DFT results

Sc4Pd5Al (space group P4/mmm); r²SCAN; density of states at the Fermi level 0.55 per eV per atom
Zn₂Au₄Mg (space group I4/mmm, #139); r²SCAN; unscreened Drude plasma energy 7.01 eV; smallest eigenvalue of the unscreened plasma frequency tensor 6.32 eV; negative of the ratio of the real to the imaginary part of the permittivity at 633 nm 1.3; absorptance averaged over the solar spectrum in the opaque limit 21 %; T_vis of a 10 nm film 27 %; width of the hyperbolic region 0.00 eV
Ga₄Ir₅W (space group P4/mmm, #123), 193Ir Mössbauer spectrum; r²SCAN; average isomer shift relative to Ir metal -0.57 mm/s
LaSrAsSe (space group R3m, #160); r2SCAN+rVV10 shifted to the HSE06 gap; RI (long-wavelength limit) 2.77; clamped-ion dielectric permittivity ε(∞) 7.70; index of refraction at 589 nm 3.33; optical anisotropy Δn in the long-wavelength limit 0.106; birefringence at a wavelength of 589 nm 0.008; direct absorption onset at α = 1 μm⁻¹ 1.71 eV
Ag₆CaBa₂ (space group P6/mmm, #191); r²SCAN; product of resistivity and electron mean free path along the least favourable axis 31.5 ×10⁻¹⁶ Ω m²
UTl₃Se₃ (space group P2₁/m, #11); r2SCAN+rVV10; ωp 1.55 eV; square root of the mean-square Fermi velocity 3.70 ×10⁵ m/s; resistivity–mean free path product (ρλ) 80.7 ×10⁻¹⁶ Ω m²; smallest intraband plasma frequency 0.99 eV; ωp,max 2.20 eV; ρλ along the most favorable axis 41.5 ×10⁻¹⁶ Ω m²
InIr₅Sc₆ (space group Immm, #71); r²SCAN; In 5p orbital occupancy per atom 2.6; centroid of the occupied In 5p PDOS (EF = 0) -2.96 eV
Mg3PtAu2Ga3 (space group P-62m); r²SCAN; Pt 5d orbital occupancy per atom 9.0; centroid of the occupied Pt 5d PDOS (EF = 0) -3.97 eV; Au 5d orbital occupancy per atom 9.7; centroid of the occupied Au 5d PDOS (EF = 0) -5.35 eV; Ga 4s orbital occupancy per atom 1.4; centroid of the occupied Ga 4s PDOS (EF = 0) -6.45 eV
ZnCuS₂ (space group P-4m2, #115); r²SCAN; average partial charge on copper by Bader partitioning 0.66 e; average partial charge on zinc by Bader partitioning 0.94 e; average partial charge on sulfur by Bader partitioning -0.80 e
InSc₃B₄ (space group Pmmm, #47); r²SCAN; bulk modulus B0 132 GPa
C₁₆H₉NO₆ (space group Pc, #7); r2SCAN+rVV10; energy above the convex hull 335 meV atom⁻¹; atomisation energy per atom 5.43 eV per atom; density 1.65 g/cm^3
PtYCa₂ (space group Amm2, #38); r²SCAN; product of resistivity and electron mean free path along the least favourable axis 35.8 ×10⁻¹⁶ Ω m²
AlCu₄Ca (space group Cmmm, #65); r²SCAN; mean Bader atomic volume of calcium 13.2 Å3; mean Bader atomic volume of copper 17.0 Å3; mean Bader atomic volume of aluminum 10.9 Å3
NiPu2O8 (space group C2/m); r2SCAN+U; average partial charge on nickel by Bader partitioning 1.46 e; average partial charge on plutonium by Bader partitioning 2.78 e; average partial charge on oxygen by Bader partitioning -0.88 e
Al₃NiZr (space group P2₁/m, #11); r²SCAN; dNN(Ni–Al) 2.32 Å; dNN(Zr–Al) 2.88 Å
MgNiCo5O12 (space group P1); HSE; highest Co on-site moment magnitude within atom-centered spheres 1.03 μB
Sc₂BiCs₃Te₆ (space group C2/m, #12); r2SCAN+rVV10; occupied Sc 3d band center relative to the valence band maximum -1.60 eV; Te 5s orbital occupancy per atom 1.8; occupied Te 5s band center relative to the valence band maximum -10.09 eV; Te 5p orbital occupancy per atom 4.8; occupied Te 5p band center relative to the valence band maximum -1.57 eV
TaNbW14 (space group Cmmm); r²SCAN; ΔHf -0.04 eV per atom
CaAgAu (space group Imm2); r²SCAN; product of resistivity and electron mean free path along the least favourable axis 22.1 ×10⁻¹⁶ Ω m²
V₂SrSiO₈ (space group P-3, #147); r2SCAN shifted to the HSE06 gap; RI (long-wavelength limit) 1.96; clamped-ion dielectric permittivity ε(∞) 3.85; index of refraction at 589 nm 2.01; optical anisotropy Δn in the long-wavelength limit 0.048; birefringence at a wavelength of 589 nm 0.047; Abbe number 26
PbCd(SeO4)2 (space group R-3); r²SCAN; Se 4p orbital occupancy per atom 1.4; occupied Se 4p band center relative to the valence band maximum -5.10 eV; O 2p orbital occupancy per atom 4.9; occupied O 2p band center relative to the valence band maximum -2.06 eV
WTi (space group P4/nmm, #129); r²SCAN; net magnetic moment μ 0.36 Bohr magnetons per atom
AlCsP₂Se₂S₅ (space group C2, #5); r2SCAN+rVV10; energy above the convex hull 7 meV atom⁻¹; atomisation energy per atom 3.66 eV per atom; density 3.13 g/cm^3
GaSr₂SbP (space group P2₁/m, #11); r2SCAN+rVV10; average interband ε₂ between 800 and 2500 nm 3.8
Cr₂ZnBaO₈ (space group R-3, #148); r²SCAN; calculated minimum direct band gap 2.95 eV
V₂CsP₅O₁₆ (space group Pc, #7); HSE; calculated minimum direct band gap 3.32 eV
NiS₆Br₂ (space group P-1, #2); r2SCAN + SOC; spin-orbit-induced spin splitting in the valence band 0.00 meV; spin-splitting coefficient αVB 0.00 eV Å; conduction-band spin splitting Δc 0.00 meV; SOC-induced spin-splitting parameter α (conduction band) 0.00 eV Å
C11H12Cl2N2S2 (space group Fdd2); r2SCAN+rVV10; mean atomic volume 11.0 Å^3/atom
C6H4F2O (space group P212121); r2SCAN+rVV10 shifted to the HSE06 gap; direct absorption onset at α = 1 μm⁻¹ 5.42 eV; calculated absorption onset energy minus bandgap 0.08 eV; direct absorption onset at α = 10 μm⁻¹ 5.44 eV; linear absorption coefficient (direct transitions, 589 nm) 0.00 per μm; maximum theoretical PV efficiency for a 0.5-micrometer-thick absorber (direct absorption only) 0.0 %
AlIr₃Y₂Si₄ (space group P-4m2, #115); r²SCAN; average partial charge on yttrium by Bader partitioning 1.78 e; average partial charge on iridium by Bader partitioning -2.40 e; average partial charge on aluminum by Bader partitioning 1.90 e; average partial charge on silicon by Bader partitioning 0.43 e
ZnP₄O₁₁ (space group P-1, #2); r²SCAN; Zn 3d orbital occupancy per atom 10; occupied Zn 3d band center relative to the valence band maximum -3.13 eV; P 3p orbital occupancy per atom 1.1; occupied P 3p band center relative to the valence band maximum -6.23 eV; O 2p orbital occupancy per atom 4.9; occupied O 2p band center relative to the valence band maximum -3.40 eV
HfEuO₃ (space group Imma, #74); r²SCAN; m(Eu) 6.72 μB